First-principles data

Within r2SCAN with semicore states, an O atom (bonded to 1 In and 2 Ga at 1.82 to 2.05 Å) in amorphous In-Ga-O with In:Ga = 1:5 (no defects, quench #8) (remark: such values missed their lab check; a learned potential made the glass) is found to have a ¹⁷O quadrupolar coupling constant C_Q of 4.58 MHz. an oxygen vacancy with Cl added, close to the interface between Al₂O₃ and As-terminated In₀.₅Ga₀.₅As(001) (1.0 Å inside the amorphous Al₂O₃ layer from interface 1, the top As-terminated (001) In₀.₅Ga₀.₅As face) was studied in r2SCAN (remark: one site in one model; includes a wider rearrangement of the stack; not checked against measurements), where its ΔE_rxn for passivation at EF = (EC + EV)/2 of In₀.₅Ga₀.₅As (molecular Cl₂ reservoir, negative = exothermic) equals -1.10 eV and its passivation energy ΔE_pass with HCl as precursor and 1/2 H₂ as by-product (negative = exothermic), EF at midgap of In₀.₅Ga₀.₅As equals -0.13 eV. the reaction HCN* → CH* + N* on Al-terminated NiAl(100) was studied in harmonic transition-state theory on RPBE//rev-vdW-DF2, where its log10(kf/s⁻¹) at 200 °C equals -0.8, its log10(kf/s⁻¹) at 300 °C equals 1.6, its log10(kf/s⁻¹) at 400 °C equals 3.4, its log10 of the site-normalized backward rate constant in s⁻¹ at unit coverages, 300 °C equals -6.4 and its log10 of the reaction probability per gas-surface collision at 300 °C equals -0.9. An O atom (bonded to 2 Ga and 1 Zn at 1.83 to 1.97 Å) in amorphous Ga-Zn-O with Ga:Zn = 1:1 (no defects, quench #6) was studied in LAK on r2SCAN geometries (remark: such values missed their lab check; a learned potential made the glass), where its ¹⁷O quadrupolar coupling constant C_Q equals 4.53 MHz. Within r2SCAN+rVV10, the band of the O-H stretch of hydrogen-bonded OH bonded to Si (the higher in wavenumber of 2 such; one mode per cell) at the reacting site after the step Hf-O-H* + GaMe3 → Hf-O-GaMe2* + CH4 (earlier: HfCl4 binds at O-H and loses Cl as HCl, then H2O replaces the grafted group's Cl with OH, releasing HCl (three times)) on low-cristobalite SiO₂(101) (single-silanol coverage: 4.9 nm⁻²) (cell area 1.6 nm²) (remark: not checked against measurements; the product may have lower forms) is found to have an infrared band strength per cell for out-of-plane polarisation of 180 km/mol. Within LC-ωPBE-D3(BJ)/SMD//B3LYP-D4, the aqueous-phase reaction between CH₃C(O)OOH and Si(OH)₂(CH₃)(OSiH₃) forming CH₃COOH and Si(OH)₂(OCH₃)(OSiH₃) (1 M in pure H2O, no dissociation, no explicit solvent waters) (remark: checked against only a few measurements) is found to have a Gibbs free energy change for the reaction at 25 °C of -330.5 kJ/mol. Mn on B's site in BN (F-43m) (net spin 4 μB at charge 0 and 5 μB at charge -1) was studied in HSE06, where its charge-state transition level (−1/0) referenced to the VBM equals 2.87 eV and its charge-state transition level (−1/0) under the CBM equals 2.92 eV. The band of the symmetric C-H stretch of CH3 bonded to three Ru (one mode per cell) at the reacting site after the step AlMe2(OiPr) → AlMe(OiPr)* + Me* on clean Ru(0001) (cell area 1.0 nm²) was studied in rev-vdW-DF2 (remark: such values missed their lab check in r2SCAN+rVV10; the product may have lower forms), where its harmonic vibrational frequency equals 2683 cm-1.